Computed values

At the r²SCAN on HSE06 geometries level, the vacancy-aluminum pair (V_O–Al_Zr) in monoclinic zirconium oxide (charge 0, spin 1/2, on the O site with 3 Zr at a mean 2.09 Å, about C1 symmetry, nucleus: Zr with 7 O at 2.07 to 2.29 Å, 3.4 Å from the atom with the most spin) (remark: not checked against measurements) shows a CQ(⁹¹Zr) of -26.3 MHz. According to r²SCAN on HSE06 geometries, the titanium-fluorine pair (Ti_Hf–F_O) in ordered Hf0.5Zr0.5O2 (Pc) (polar orthorhombic phase, Hf and Zr in alternate (001) planes, charge 0, spin 1/2, on the O site with 2 Hf and 1 Zr at a mean 2.11 Å, about C1 symmetry, nucleus: Zr with 7 O at 2.04 to 2.25 Å, 3.35 Å from the atom with the most spin) (remark: not checked against measurements) has a CQ(⁹¹Zr) of 15.9 MHz. At the r²SCAN on HSE06 geometries level, the vacancy-aluminum pair (V_O–Al_Si) in zircon-type ZrSiO4 (charge 0, spin 1/2, about Cs symmetry, nucleus: Zr with 8 O at 2.12 to 2.28 Å, 3.63 Å from the atom with the most spin) shows a CQ(⁹¹Zr) of -25.7 MHz and a net spin within the atom's Voronoi cell of 0.008 electrons.